{"formula": "orthorhombic Au2Ni3CoMn2N", "sg": "Fmm2", "xc": "DFT-PBEsol", "mean nearest-neighbour distance of Co [Å]": 1.878}
{"formula": "MoReS4", "sg": "Pm", "case": "sheet, 2 layers", "xc": "optPBE-vdW", "electron affinity [eV]": 4.63}